Simulation summary

Q: What does DFT-r2SCAN give for La2AsSe (110) (P4/mmm) (9.1 Å thick film) (remark: doubtful)?
A: The work function is 2.71 eV.

Task: estimate the SevenNet-0 (machine-learned potential) result for a neutral O vacancy (site 4 of 4) in HfTiSi2O8 (P3) (36-atom cell, from the pure elements).
Answer: defect formation energy 5.60 eV